Computed values

LuTaN2O (Fmmm) by DFT (r2SCAN) → hole effective mass mh* harmonically averaged over directions 0.342 m0, median energy of optical transitions 5.018 eV
LuPdSn (P31m), neutral Sn monovacancy (V_Sn), simulation box of 27 atoms by hybrid DFT (HSE06) → N(E) within ~0.4 eV of EF 0.336 states/eV per atom
Sc3C2Sb (P63/mmc), neutral Sc-on-Sb antisite defect (Sc_Sb), simulation box of 36 atoms by HISS → N(E) within ~0.4 eV of EF 0.271 states/eV per atom
AlB2-type tungsten diboride by DFT (r2SCAN) → unit-cell edge length a 2.999 Å, c lattice constant 3.371 Å, D_calc 12.99 g/cm3, average distance from each atom to its closest neighbor 1.960 Å, mean bond length at the W site for 12-fold coordination 2.416 Å [experiment: a = 3.02, c = 3.05 Å (AlB2 type); WB2 (hexagonal): density = 12.75 g/cm³]
SnPtS3Se (Cm), 2D sheet, thickness of 3 layers by HISS+SOC (remark: doubtful) → electron affinity 4.97 eV
rhombohedral chromium trichloride (R-3), 2D sheet, 1-layer-thick film by rev-vdW-DF2 → largest on-site spin moment 2.843 μ_B
CaAl2O4 (P21/m), (010) surface, 7.5 Å film by DFT (LDA) (remark: doubtful: it includes the strain energy of another functional's geometry) → specific surface energy 1.40 J m-2
Ga2Al6N7P (P3m1), Zn substituting for Ga (next to 1 N), 12.5% Zn by optPBE-vdW → N(E) within ~0.4 eV of EF 0.051 states/eV per atom
AuCu14Zn (Amm2), neutral C interstitial, 48-atom cell by DFT (PBEsol) → N(E) within ~0.4 eV of EF 0.297 states/eV per atom
InGa7Se5S3 (P1), Br substituting for S (site 3 of 3), 1 in 6 by HSE06+D3(BJ) (remark: doubtful: the run may have ended in a false, metastable or unconverged electronic or spin state) → calculated largest spacing between adjacent energy levels near the Fermi level 0.745 eV, calculated energy gap between occupied and unoccupied states 0.000 eV, total spin moment ms of the cell 0.500 μ_B, largest on-site spin moment 0.074 μ_B
NiAs-type nickel monosulfide (10-10), 11.8-Å-thick slab by DFT (LDA) → N(E) within ~0.2 eV of EF 0.669 states/eV per atom
MnFe3Co4Ni8 (Pmm2) by DFT (LDA) → N(E) within ~0.4 eV of EF 1.129 states/eV per atom, spin polarization ratio near the Fermi energy -13.85 %, largest on-site spin moment 2.806 μ_B